DFT results

Compound & Space group & Case & Method & Remark & Result \\
\hline
CSi & P6_3mc & one B atom replacing C at a (6,2) stacking fault (double Shockley type) on the (0001) plane, charge state -1 in 4H, measured from its bulk cubic site on whichever side of the polar fault is lower in energy, Zhdanov numbers listed towards the Si-terminated face & PBEsol on rescaled r2SCAN geometries (VASP) & not checked against measurements; uncertain by about 0.01 eV from the potential step across the fault & site energy ΔE in a cubic stacking environment, 0.9 Å from the centre of the planar defect towards the cation-terminated face 0.172 eV; site energy at 1.6 Å from the fault center toward the anion face (cubic stacking) 0.236 eV; site energy ΔE in a cubic stacking environment, 3.5 Å from the centre of the planar defect towards the cation-terminated face 0.109 eV \\
Ge & Fd-3m & interstitial O at the intrinsic stacking fault on (111), charge 0, relative to its lowest site in the bulk & HSE06 on r2SCAN geometries (VASP) & not checked against measurements & segregation energy at a site with 2 germanium neighbours, 0.1 Å from the fault centre -0.094 eV \\
gallium arsenide (GaAs) & F-43m & C_As at the (111) intrinsic stacking fault, -1 charge state, referenced to the corresponding bulk site on the energetically favored side of the polar fault & PBEsol on rescaled r2SCAN geometries (VASP) & not checked against measurements; uncertain by about 0.005 eV from the potential step across the fault & segregation energy E_seg (negative if favourable) in locally hexagonal stacking, 0.4 Å from the fault centre on the anion-face side 0.056 eV; site energy at 2.9 Å from the fault center toward the cation face (hexagonal stacking) 0.043 eV; site energy at 3.7 Å from the fault center toward the anion face (cubic stacking) 0.015 eV \\